DFT results

Within DD-PBE0 on HSE06 geometries, a vacancy on the boron sublattice next to an oxygen-for-nitrogen substitution in h-BN (at the measured lattice, charge 0, spin 1, about C2v symmetry, nucleus: B with 3 N at 1.40 to 1.46 Å, 1.4 Å from the atom with the most spin, mean of 2 alike) is found to have an isotropic component of the boron-11 hyperfine interaction of -6.43 MHz, an axial part b of the boron-11 hyperfine tensor (where A∥ = a + 2b) of 3.61 MHz, an e²qQ/h for ¹¹B of 3.51 MHz and a Voronoi atomic spin population ρ of 0.003 electrons.